Simulation summary

At the LAK on r2SCAN geometries level, Zr-doped GaAs (F-43m, 6.25% of Ga sites substituted, 1.4×10²¹ cm⁻³) (periodic dopants in charge state q = 0, undoped lattice parameters from r2SCAN, w/o SOC) (remark: not checked against measurements) shows a calculated mean energy of the majority-spin Zr d level in the gap (above the valence band edge) of 1.41 eV, a calculated bottom of the majority-spin Zr d level in the gap (above the valence band edge) of 1.21 eV, a calculated top of the majority-spin Zr d level in the gap (above the valence band edge) of 1.54 eV, a filling of the majority-spin Zr d level in the gap of 49 % and a share on Zr of the majority-spin Zr d level in the gap of 70 %.